C16H10ZnN4O2 (P-1), +2.4% uniaxial strain along [100], other dimensions held by HSE06+D3 -> average nearest-neighbor distance 1.194 Å, minimum distance from H to its nearest neighbors 1.082 Å, maximum first-shell H–neighbour separation r_max 1.086 Å
Lu₃C₂ (P3̄m1), using the Sc₃C₂ cell parameters by r²SCAN -> average nearest-neighbor distance 2.296 Å, d_avg (Lu site to first-shell neighbours) 2.357 Å
V3Ta4 (R-3), on the lattice of V3Mo4 by r²SCAN -> average nearest-neighbor distance 2.625 Å, mean bond length between the Ta site and its 8 nearest neighbours 2.668 Å
keatite (silica), [001]–[110] shear strain: +3.6% by PBEsol -> average nearest-neighbor distance 1.617 Å, minimum distance from Si to its nearest neighbors 1.612 Å, maximum first-shell Si–neighbour separation r_max 1.631 Å
La₄Al₂O (I4/mmm), [110]–[001] shear strain: +3.6% by r²SCAN -> average nearest-neighbor distance 2.809 Å, minimum distance from Al to its nearest neighbors 3.196 Å, maximum first-shell Al–neighbour separation r_max 3.578 Å
PtAg3 (Pm-3m), +2.4% shear strain between [001] and [110] by r²SCAN -> average nearest-neighbor distance 2.843 Å, minimum distance from Pt to its nearest neighbors 2.843 Å, maximum first-shell Pt–neighbour separation r_max 2.892 Å
YAlN₂ (C2/m), using the YScN₂ cell parameters by r²SCAN -> average nearest-neighbor distance 2.167 Å, mean bond length between the Al site and its 6 nearest neighbours 2.283 Å
Ta₂Nb₂CN₃ (Cm), under uniaxial strain of -3% in the [100] direction, other dimensions fixed by r²SCAN -> average nearest-neighbor distance 2.161 Å, minimum distance from Ta to its nearest neighbors 2.150 Å, maximum first-shell Ta–neighbour separation r_max 2.219 Å
NbWMoS₆ (Cm), using the NbWMoSe₆ cell parameters by r2SCAN+rVV10 -> average nearest-neighbor distance 2.440 Å, mean bond length between the S site and its 3 nearest neighbours 2.460 Å
Ti₄SiC₃ MAX phase, using the Ti₄GaC₃ cell parameters by r²SCAN -> average nearest-neighbor distance 2.204 Å, mean bond length between the Si site and its 12 nearest neighbours 2.921 Å
LuAg₂O₄ (I4₁/a), using the LuCu₂O₄ cell parameters by r²SCAN -> average nearest-neighbor distance 2.028 Å, mean bond length between the Ag site and its 4 nearest neighbours 1.998 Å
PtTe (R-3m), +2.25% shear strain between [11-20] and [1-100] by r2SCAN+D3(BJ) -> average nearest-neighbor distance 2.594 Å, minimum distance from Te to its nearest neighbors 2.594 Å, maximum first-shell Te–neighbour separation r_max 2.599 Å
Ba2YFe3O8 (P4/mmm), -2.25% biaxial strain in the (100) plane, other dimensions held by r²SCAN -> average nearest-neighbor distance 2.066 Å, minimum distance from O to its nearest neighbors 1.836 Å, maximum first-shell O–neighbour separation r_max 2.142 Å
Rb₂VBr₅ (I4mm), under uniaxial strain of -2.4% in the [001] direction, other dimensions fixed by r²SCAN -> average nearest-neighbor distance 2.745 Å, minimum distance from V to its nearest neighbors 2.339 Å, maximum first-shell V–neighbour separation r_max 2.516 Å
Fe₃GaCd₂ (P4/mmm), using the Fe₃GaAl₂ cell parameters by PBEsol -> average nearest-neighbor distance 2.434 Å, mean bond length between the Cd site and its 8 nearest neighbours 2.529 Å
TiW3C2N2 (P3m1), on the lattice of CrW3C2N2 by r²SCAN -> average nearest-neighbor distance 2.134 Å, mean bond length between the Ti site and its 6 nearest neighbours 2.150 Å
Co₅Ni₂Si₂Ge₂ (P3m1), under uniaxial strain of +2% in the [112̄0] direction, other dimensions fixed by PBEsol -> average nearest-neighbor distance 2.312 Å, minimum distance from Si to its nearest neighbors 2.240 Å, maximum first-shell Si–neighbour separation r_max 2.646 Å
tantala (Pnma), using the V₂O₅ cell parameters by r²SCAN -> average nearest-neighbor distance 1.870 Å
lithium pertechnetate (Cmcm), using the LiMnO₄ cell parameters by HSE06 -> average nearest-neighbor distance 1.744 Å, mean bond length between the Tc site and its 4 nearest neighbours 1.689 Å
MgPd₄O₈ (R3̄m), [112̄0]–[11̄00] shear strain: +2.4% by r²SCAN -> average nearest-neighbor distance 1.995 Å, minimum distance from Mg to its nearest neighbors 1.922 Å, maximum first-shell Mg–neighbour separation r_max 2.258 Å
PdCo2Pt5Ni2 (P2/m), +2% uniaxial strain along [100], other dimensions held by r²SCAN -> average nearest-neighbor distance 2.637 Å, minimum distance from Ni to its nearest neighbors 2.647 Å, maximum first-shell Ni–neighbour separation r_max 2.790 Å
BaCuZn₂ (Cmcm), under uniaxial strain of +1.5% in the [100] direction, other dimensions fixed by r²SCAN -> average nearest-neighbor distance 2.680 Å, minimum distance from Zn to its nearest neighbors 2.519 Å, maximum first-shell Zn–neighbour separation r_max 2.756 Å
ordered Cd₀.₁₂₅Zn₀.₈₇₅O (P3m1), under biaxial strain of +2% in the (112̄0) plane, other dimensions fixed by HSE06 -> average nearest-neighbor distance 2.020 Å, minimum distance from Zn to its nearest neighbors 2.000 Å, maximum first-shell Zn–neighbour separation r_max 2.030 Å
Zr₃Pd₅ (P4/mmm), under uniaxial strain of +2.25% in the [110] direction, other dimensions fixed by r²SCAN -> average nearest-neighbor distance 2.794 Å, minimum distance from Pd to its nearest neighbors 2.754 Å, maximum first-shell Pd–neighbour separation r_max 2.997 Å
Ag₂TiS₃ (Cmc2₁), using the Ag₂GeS₃ cell parameters by r²SCAN -> average nearest-neighbor distance 2.333 Å, mean bond length between the Ti site and its 4 nearest neighbours 2.281 Å
NbS3-I (P-1), +1.5% shear strain between [100] and [010] by HSE06+D3 -> average nearest-neighbor distance 2.229 Å, minimum distance from Nb to its nearest neighbors 2.432 Å, maximum first-shell Nb–neighbour separation r_max 2.650 Å
inverse Heusler Fe2CoSi (F-43m), +3% biaxial strain in the (001) plane, other dimensions held by PBEsol -> average nearest-neighbor distance 2.444 Å, minimum distance from Co to its nearest neighbors 2.444 Å, maximum first-shell Co–neighbour separation r_max 2.444 Å
ScB2N3 (P63/m), on the lattice of AlB2N3 by r2SCAN+rVV10 -> average nearest-neighbor distance 1.494 Å, mean bond length between the Sc site and its 3 nearest neighbours 1.976 Å
Sc₄Ni₃In (R3̄m), using the Sc₄Pd₃In cell parameters by r²SCAN -> average nearest-neighbor distance 2.768 Å, d_avg (Ni site to first-shell neighbours) 3.042 Å
Co₂Ni₃Si₁₀ (Immm), under biaxial strain of +2.4% in the (001) plane, other dimensions fixed by r²SCAN -> average nearest-neighbor distance 2.315 Å, minimum distance from Si to its nearest neighbors 2.292 Å, maximum first-shell Si–neighbour separation r_max 2.778 Å
Na₂InScSe₄ (I4̄), using the Na₂InGaSe₄ cell parameters by PBEsol -> average nearest-neighbor distance 2.608 Å, mean bond length between the Sc site and its 4 nearest neighbours 2.530 Å
ordered Mo₀.₅W₀.₅O₃ (P4mm), under biaxial strain of -3% in the (001) plane, other dimensions fixed by r²SCAN -> average nearest-neighbor distance 1.786 Å, maximum first-shell Mo–neighbour separation r_max 1.850 Å